RuAl [P4/mmm], cell parameters taken from RuNi | GGA-PBEsol | mean nearest-neighbour distance 2.564 Å | average nearest-neighbor distance at the 12-coordinate Al site 2.564 Å
SnZnSe₂, 2D slab | r²SCAN | mean nearest-neighbour distance 2.554 Å | thickness excluding van der Waals radii 4.886 Å | unit cell dimension a 3.999 Å | average nearest-neighbor distance at the 3-coordinate Se site 2.554 Å
Sn₃GeS₈ [P2/m], cell parameters taken from Sn₃GeSe₈ | rev-vdW-DF2 | mean nearest-neighbour distance 2.591 Å | average nearest-neighbor distance at the 3-coordinate S site 2.616 Å
WMoS₃Se [P3m1], biaxially strained by +2.4% in the (0001) plane, cell otherwise fixed | r2SCAN+D3(BJ) | mean nearest-neighbour distance 2.443 Å | min. S–1NN distance 2.419 Å | longest S bond length in the first coordination shell 2.431 Å
MoSSe, sheet, -1% biaxial strain in its plane | r²SCAN | mean nearest-neighbour distance 2.438 Å | thickness excluding van der Waals radii 3.371 Å | min. Se–1NN distance 2.520 Å | longest Se bond length in the first coordination shell 2.527 Å
In2GaAl3N6 [Cm], +1.5% biaxial strain in the (001) plane, other dimensions held | GGA-PBEsol | mean nearest-neighbour distance 1.957 Å | min. N–1NN distance 1.893 Å | longest N bond length in the first coordination shell 2.178 Å
HfB [Fm3̄m], cell parameters taken from HfC | GGA-PBEsol | mean nearest-neighbour distance 2.302 Å | average nearest-neighbor distance at the 6-coordinate B site 2.302 Å
NbW₂MoSe₈ [Pmm2], -3.6% strain along the [001] axis, no transverse cell relaxation | PBE+D3(BJ) | mean nearest-neighbour distance 2.518 Å | min. W–1NN distance 2.509 Å | longest W bond length in the first coordination shell 2.539 Å
TiW [Cmmm], biaxially strained by +3% in the (010) plane, cell otherwise fixed | GGA-PBE | mean nearest-neighbour distance 2.801 Å | min. W–1NN distance 2.801 Å | longest W bond length in the first coordination shell 2.829 Å
Ta₂O₅ [Cmmm], strained +3% in shear between [010] and [100] | LDA | mean nearest-neighbour distance 1.923 Å | min. O–1NN distance 1.895 Å | longest O bond length in the first coordination shell 2.177 Å
PbGeO₄ [Cmmm], cell parameters taken from TiGeO₄ | GGA-PBE | mean nearest-neighbour distance 1.866 Å | average nearest-neighbor distance at the 6-coordinate Pb site 2.059 Å
Sc₄IrCuZn₂ [R3̄m], cell parameters taken from Lu₄IrCuZn₂ | r²SCAN | mean nearest-neighbour distance 2.896 Å | mean first-shell distance ⟨R⟩ for the Sc site 3.056 Å
NiO [P4/mmm], cell parameters taken from SnO | rev-vdW-DF2 | mean nearest-neighbour distance 1.923 Å | average nearest-neighbor distance at the 4-coordinate Ni site 1.923 Å
Mo₂SeTe₃ [P3m1], +1.5% strain along the [112̄0] axis, no transverse cell relaxation | rev-vdW-DF2 | mean nearest-neighbour distance 2.671 Å | min. Se–1NN distance 2.569 Å | longest Se bond length in the first coordination shell 2.579 Å
InGaS3 [Cm], on the lattice of InGaSe3 | LDA | mean nearest-neighbour distance 2.450 Å | mean first-shell distance ⟨R⟩ for the S site 2.552 Å
TiSn₃S₆Se₂ [Cm], biaxially strained by +2.4% in the (001) plane, cell otherwise fixed | GGA-PBEsol | mean nearest-neighbour distance 2.514 Å | min. S–1NN distance 2.338 Å | longest S bond length in the first coordination shell 2.679 Å